DFT results

At the PET-OMAD-S (machine-learned potential) level, PdCaTe (I4_1md) shows a lowest optical phonon frequency at Γ (imaginary shown as negative) of 36.83 cm⁻¹.
At the PET-OMAD-S (machine-learned potential) level, PdTi2Si2 (Immm) shows a lowest optical phonon frequency at Γ (imaginary shown as negative) of 127.3 cm⁻¹.
According to rVV10, Ca3Na3AsSb2 (P-62m) has a lowest optical phonon frequency at Γ (imaginary shown as negative) of 71.59 cm⁻¹.
At the r2SCAN level, GaAuTe2 (I-42d) (on the lattice of AuAlTe2) shows a lowest optical phonon frequency at Γ (imaginary shown as negative) of 19.37 cm⁻¹.
According to MACE-MPA-0 (machine-learned potential), GaInPSb (P3m1) (+2.25% shear strain between [0001] and [1-100]) has a lowest optical phonon frequency at Γ (imaginary shown as negative) of 50.30 cm⁻¹.
According to r2SCAN, In3AlMg2Y6 (I4mm) (on the lattice of Y6Zn2AlIn3) has a lowest optical phonon frequency at Γ (imaginary shown as negative) of 71.02 cm⁻¹.
According to r2SCAN, HfAgSb (P4/nmm) has a lowest optical phonon frequency at Γ (imaginary shown as negative) of 57.65 cm⁻¹.
At the r2SCAN level, TiSc2N (Immm) (on the lattice of Sc2ZrN) shows a lowest optical phonon frequency at Γ (imaginary shown as negative) of 153.0 cm⁻¹.